rev-vdW-DF2 gives NO on clean Ir(111) (0.98 intact molecules per nm²) a minimum N-Ir distance between adsorbate N and surface Ir of 2.07 angstrom.

r2SCAN+rVV10 gives the band of the antisymmetric deformation of CH3 bonded to Si (2 modes per cell) at the reacting site after the step O-H* + SiMe2(NMe2)2 → O-SiMe(NMe2)2* + CH4 on amorphous SiO2 slab bearing 4.1 OH per square nanometer of surface (A_cell = 1.5 nm²) (remark: not checked against measurements; one small patch, and a learned potential made the glass; the product may have lower forms) an IR intensity per cell from the dynamic dipole normal to the surface of 2.9 km/mol.